DFT results

As measured, Ni (Fm-3m) has a mean surface energy of 1.86 J/m² (in ultra high vacuum or helium). LDA predicts that the (311) face-centered cubic Ni surface (d_slab = 11.5 Å) (remark: doubtful: it includes the strain energy of another functional's geometry) has a surface energy σ of 2.97 J/m^2. r2SCAN gives a neutral Ca-on-Au antisite in CaMg2Au2 (P4/mmm) (30-atom cell) an average outward displacement of the defect's nearest neighbors of 0.226 Å and a largest host-atom relaxation distance of 0.290 Å. r2SCAN gives V_Pt^{×} (site 2 of 4) in Ti2Pt9Zn (#123) (24 atoms/cell) a near-Fermi-level density of states (DOS, window half-width ≈ 0.4 eV) of 0.497 states/eV per atom. HISS predicts that Ge14Sb2Se19 (#1) (middle impurity pair) has a near-Fermi-level density of states (DOS, window half-width ≈ 0.4 eV) of 0.303 states/eV per atom. LDA gives the (100) surface of In4SbTe3 (I4/mmm) (6.1 Å film) a near-Fermi-level density of states (DOS, window half-width ≈ 0.2 eV) of 0.294 states/eV per atom. LDA gives Si_Te in Sb2Se2Te (#160) (1 out of 7) a substitutional energy of 1.80 eV. PBEsol+DMFT gives Re substituting for W (site 1 of 3) in Ta3W3Mo (Cm) (1 in 12) a largest long-lived d-shell local moment in the paramagnetic state of 0.069 μ_B and an instantaneous d-shell moment (maximum over sites) of 1.741 μ_B. r2SCAN gives DyY2PdIn5 (#38) a net spin moment of 0.51 μB per atom. r2SCAN gives Mn substituting for Ir in Mg2IrAl3 (R-3m) (1 in 8) a near-Fermi-level density of states (DOS, window half-width ≈ 0.4 eV) of 0.347 states/eV per atom, a spin polarization near EF of -0.97 %, a total spin moment ms of the cell of 2.985 μ_B and a maximum local spin moment of 3.257 μ_B. rev-vdW-DF2 predicts that an ultrathin sheet of Nb2Se (#129) (layer number N = 1) has a cleaving energy of 0.50 J/m^2. TM gives the (11-20) Ba4N2HBr surface (#166) (d_slab = 10.0 Å) an ionization energy of 2.25 eV. PET-OMat-S (machine-learned potential) gives V_S^{×} in orthorhombic KCNS (32-atom supercell, referenced to the pure elements) an E_f of 1.24 eV. HSE06+D3(BJ) predicts that Ta2MoS5Se (#8) has a computed band gap Eg of 0.00 eV. PBEsol predicts that Sn substituting for Te in zinc-blende CdTe (F-43m) (1 in 16) (remark: doubtful) has a total spin moment ms of the cell of 0.236 μ_B and a maximum local spin moment of 0.029 μ_B. r2SCAN+SOC predicts that the (0001) PtPd3Bi8 surface (#148) (d_slab = 11.7 Å) has a computed band gap Eg of 0.00 eV. PBEsol predicts that the (10-10) Ca6Sn2O surface (#164) (d_slab = 11.9 Å) has a surface energy σ of 0.84 J/m^2.